Computed values

Calculations on an O atom (in C3H7AlO; bonded to C and Al; accepting an H bond from O) of the adsorbed product of the step O-H* + O-AlMe(OiPr)* → (O)2Al(OiPr)* + CH4 (earlier: AlMe2(OiPr) monomer binds at O-H and loses Me as CH4) on amorphous SiO₂ surface with OH at an areal density of 4.1 nm⁻² (surface coverage 0.69 nm⁻²) with r2SCAN+rVV10 (remark: one small patch, and a learned potential made the glass; the surface is metastable, as it has a lower form; the product may have lower forms) yield a bond distance R(O–C) of 1.43 angstrom, a bond distance R(O–Al) of 1.71 angstrom, a H···A distance as acceptor A in O–H···A of 1.85 angstrom and a height along the surface normal, measured from the adsorbate-free slab's topmost heavy atom of 1.4 angstrom.
Calculations on an O atom (bonded to C) of intact adsorbed CO on amorphous HfO₂ surface with OH at an areal density of 6.7 nm⁻² (surface coverage 0.84 nm⁻²) with r2SCAN+rVV10 (remark: one small patch, and a learned potential made the glass) yield a bond distance R(O–C) of 1.13 angstrom and a height along the surface normal, measured from the adsorbate-free slab's topmost heavy atom of -0.9 angstrom.
With r2SCAN+rVV10, we obtain for an O atom (in C6O6W; bonded to C, and to Si of the surface) of reacted W(CO)6 (turned into C6H2NO6W (with NH2 from the slab, on Si)) on NH₂/NH-terminated β-Si₃N₄(0001) with 6.0 NH₂ nm⁻² and 6.0 NH nm⁻² (surface coverage 0.67 nm⁻²) (remark: other products may be lower) a bond distance R(O–C) of 1.32 angstrom, an O–Si bond length to the surface of 1.71 angstrom and a height along the surface normal, measured from the adsorbate-free slab's topmost heavy atom of -0.1 angstrom.
Calculations on an O atom (in CH3O; bonded to C, and to 3 Ru of the surface) of reacted HCHO (turned into CH3O (with H from the slab, on Ru)) on Ru(0001) slab with H adatoms in threefold fcc sites at full monolayer coverage (surface coverage 0.99 nm⁻²) with r2SCAN+rVV10 (remark: other products may be lower) yield a bond distance R(O–C) of 1.42 angstrom, a smallest r(O–Ru) to a substrate atom of 2.13 angstrom, a longest O–Ru(surf) bond length of 2.14 angstrom and a height along the surface normal, measured from the adsorbate-free slab's topmost heavy atom of 1.5 angstrom.
Calculations on an O atom (in C6H15O3Si; bonded to C and Si, and to Si of the surface) of reacted Si(OEt)4 (split into C6H15O3Si (on Si) and C2H5O (on Si)) on clean (100) surface of silicon with p(2×2) ordering of buckled dimers (surface coverage 0.85 nm⁻²) with r2SCAN+rVV10 (remark: other products may be lower) yield a bond distance R(O–C) of 1.50 angstrom, a bond distance R(O–Si) of 1.73 angstrom, an O–Si bond length to the surface of 1.83 angstrom and a height along the surface normal, measured from the adsorbate-free slab's topmost heavy atom of 1.3 angstrom.
Calculations on an O atom (in C3H9GeO3; bonded to C and Ge) of reacted Ge(OMe)4 (split into C3H9GeO3 (on Cu) and CH3O (on Cu)) on adsorbate-free Cu(111) (surface coverage 1.14 nm⁻²) with r2SCAN+rVV10 (remark: other products may be lower) yield a bond distance R(O–C) of 1.42 angstrom, a bond distance R(O–Ge) of 1.79 angstrom and a height along the surface normal, measured from the adsorbate-free slab's topmost heavy atom of 3.8 angstrom.
With r2SCAN+rVV10, we obtain for an O atom (in C5MoO5; bonded to C; 3.6 Å above the adsorbate-free surface's top heavy atom; one of 2 alike) of reacted Mo(CO)6 (split into C5MoO5 (on Mo and O) and CO (on Mo)) on Mo(110), with half a layer of O in threefold hollows (2×1) (coverage 0.89 per nm²) (remark: other products may be lower) a bond distance R(O–C) of 1.14 angstrom.
Calculations on an O atom (in C2H3O2, which has no bond to the surface; bonded to C; accepting 2 H bonds from N; one of 2 alike) of reacted acetic acid (split into C2H3O2 (with no bond to the surface) and H (on N)) on AlN(0001) with NH₃ adsorbed on a quarter of the first-layer Al atoms and NH₂ on all the others (surface coverage 1.00 nm⁻²) with r2SCAN+rVV10 (remark: the slab has an unscreened polarization field; other products may be lower) yield a bond distance R(O–C) of 1.25 angstrom, a minimum H-to-acceptor distance in H-bonds accepted from nitrogen donors of 2.01 angstrom and a height along the surface normal, measured from the adsorbate-free slab's topmost heavy atom of 2.3 angstrom.
Calculations on an O atom (bonded to C, and to Ir of the surface) of intact adsorbed acetic acid on adsorbate-free Ir(111) (surface coverage 0.98 nm⁻²) with r2SCAN+rVV10 yield a bond distance R(O–C) of 1.24 angstrom, an O–Ir bond length to the surface of 2.14 angstrom and a height along the surface normal, measured from the adsorbate-free slab's topmost heavy atom of 2.2 angstrom.
With r2SCAN+rVV10, we obtain for an O atom (bonded to C, and to Ga of the surface) of intact adsorbed acetic acid on bare GaN(10-10) (coverage 1.01 per nm²) (remark: at best metastable, as a reacted form is lower) a bond distance R(O–C) of 1.41 angstrom, an O–Ga bond length to the surface of 1.85 angstrom and a height along the surface normal, measured from the adsorbate-free slab's topmost heavy atom of 1.7 angstrom.
Calculations on a complex of Ga on the Si site and the O interstitial in 4H-SiC (4H, q = +1, Cs symmetry) with PBEsol at r2SCAN's lattice yield an O-C bond distance at the defect site of 1.312 angstrom.
Calculations on an O atom (in CHO2; bonded to C, and to 2 Zn of the surface) of reacted HCOOH (split into CHO2 (on Zn) and H (on O)) on fluorinated wurtzite ZnO(10-10), with 11.9 F per nm² (surface coverage 0.75 nm⁻²) with r2SCAN+rVV10 (remark: the surface is metastable, as it has a lower form; other products may be lower) yield a bond distance R(O–C) of 1.29 angstrom, a smallest r(O–Zn) to a substrate atom of 2.04 angstrom, a longest O–Zn(surf) bond length of 2.13 angstrom and a height along the surface normal, measured from the adsorbate-free slab's topmost heavy atom of -0.7 angstrom.
With r2SCAN+rVV10, we obtain for an O atom (bonded to C and Si, and to Ga of the surface) of intact adsorbed Si(OEt)4 on clean a-InGaZnO₄ slab (surface coverage 0.86 nm⁻²) (remark: one small patch, and a learned potential made the glass; at best metastable, as a reacted form is lower) a bond distance R(O–C) of 1.44 angstrom, a bond distance R(O–Si) of 1.90 angstrom, an O–Ga bond length to the surface of 1.90 angstrom and a height along the surface normal, measured from the adsorbate-free slab's topmost heavy atom of -0.1 angstrom.
With r2SCAN+rVV10, we obtain for an O atom (bonded to C and Sn; one of 4 alike) of gaseous bis(acetylacetonato)tin (Sn(acac)2) (molecule in isolation) a bond distance R(O–C) of 1.26 angstrom and a bond distance R(O–Sn) of 2.26 angstrom.
Calculations on an O atom (bonded to C and Sn; one of 4 alike) of gaseous tetrakis(tert-butoxo)tin (Sn(OtBu)4) (molecule in isolation) with r2SCAN+rVV10 yield a bond distance R(O–C) of 1.44 angstrom and a bond distance R(O–Sn) of 1.96 angstrom.
With r2SCAN+rVV10, we obtain for an O atom (bonded to C) of gaseous isocyanic acid (HNCO) (molecule in isolation) a bond distance R(O–C) of 1.16 angstrom.
Calculations on an O atom (bonded to C and Si, and to Al of the surface) of intact adsorbed SiMe3(OMe) on bare α-Al2O3(0001) (coverage 0.73 per nm²) with r2SCAN+rVV10 (remark: at best metastable, as a reacted form is lower) yield a bond distance R(O–C) of 1.46 angstrom, a bond distance R(O–Si) of 1.73 angstrom, an O–Al bond length to the surface of 1.88 angstrom and a height along the surface normal, measured from the adsorbate-free slab's topmost heavy atom of 2.2 angstrom.
With r2SCAN+rVV10, we obtain for an O atom (in C2H5O; bonded to C, and to Si of the surface) of reacted MeCHO (turned into C2H5O (with H from the slab, on Si)) on hydrogen-passivated Si₀.₅Ge₀.₅(100)-2×1 surface (one H on each dimer atom) (surface coverage 0.82 nm⁻²) (remark: one random arrangement of the alloy; other products may be lower) a bond distance R(O–C) of 1.43 angstrom, an O–Si bond length to the surface of 1.65 angstrom and a height along the surface normal, measured from the adsorbate-free slab's topmost heavy atom of 1.5 angstrom.
Calculations on an O atom (bonded to C) of intact adsorbed CO on RuAl(110) (clean surface) (surface coverage 1.00 nm⁻²) with r2SCAN+rVV10 yield a bond distance R(O–C) of 1.15 angstrom and a height along the surface normal, measured from the adsorbate-free slab's topmost heavy atom of 3.2 angstrom.
Calculations on an O atom (in CO; bonded to C, and to W of the surface) of the adsorbed product of the step CoCp(CO)2 → Co(C5H5)(CO)* + CO* on bare W(110) (coverage 0.88 per nm²) with r2SCAN+rVV10 (remark: the product may have lower forms) yield a bond distance R(O–C) of 1.26 angstrom, an O–W bond length to the surface of 2.23 angstrom and a height along the surface normal, measured from the adsorbate-free slab's topmost heavy atom of 2.2 angstrom.
Calculations on an O atom (in C3H5O2; bonded to C, and to Ti of the surface; one of 2 alike) of reacted EtCOOH (split into C3H5O2 (on Ti) and H (on Ti)) on bare TiN(100) (coverage 0.86 per nm²) with r2SCAN+rVV10 (remark: other products may be lower) yield a bond distance R(O–C) of 1.27 angstrom, an O–Ti bond length to the surface of 2.06 angstrom and a height along the surface normal, measured from the adsorbate-free slab's topmost heavy atom of 2.0 angstrom.
With r2SCAN+rVV10, we obtain for an O atom (in C5O5W; bonded to C; one of 3 alike) of reacted W(CO)6 (split into C5O5W (on Co) and CO (on Co)) on adsorbate-free Co(0001) (surface coverage 1.19 nm⁻²) (remark: other products may be lower) a bond distance R(O–C) of 1.15 angstrom and a height along the surface normal, measured from the adsorbate-free slab's topmost heavy atom of 3.6 angstrom.
Calculations on an O atom (in CO; bonded to C) of the adsorbed product of the step Ru(dmbd)(CO)3 → Ru(dmbd)(CO)2* + CO* (dmbd = 2,3-dimethylbutadiene) on adsorbate-free Rh(111) (surface coverage 1.01 nm⁻²) with r2SCAN+rVV10 (remark: the product may have lower forms) yield a bond distance R(O–C) of 1.19 angstrom and a height along the surface normal, measured from the adsorbate-free slab's topmost heavy atom of 2.6 angstrom.
With r2SCAN+rVV10, we obtain for an O atom (in C5MoO5; bonded to C; one of 5 alike) of reacted Mo(CO)6 (split into C5MoO5 (on Al and Ni) and CO (on Ni)) on NiAl(110) (clean surface) (surface coverage 1.08 nm⁻²) (remark: other products may be lower) a bond distance R(O–C) of 1.15 angstrom and a height along the surface normal, measured from the adsorbate-free slab's topmost heavy atom of 3.2 angstrom.